Calculated properties

According to PBEsol ΔSCF on r2SCAN+rVV10 geometries, a surface O atom (bonded to Si, and to Si of the adsorbate; 0.1 Å above the adsorbate-free surface's top heavy atom) beside the adsorbed product of the step O-SiH(NMe2)2* + H → O-SiH(NMe2)* + HNMe2 (earlier: SiH(NMe2)3 binds at O-H and loses NMe2 as HNMe2) on α-cristobalite SiO2(101) slab with single (Q3) silanols at a coverage of 4.9 nm⁻² (surface coverage 0.61 nm⁻²) (remark: its lab check passed, but had no case like this; the product may have lower forms) has an O 1s core ionization energy (relative to the vacuum level of the surface with no adsorbate, calibrated using one experimental peak) of 538.06 eV and an oxygen 1s core-electron binding energy shift (ΔCEBE) from the same level in the substrate of 0.12 eV.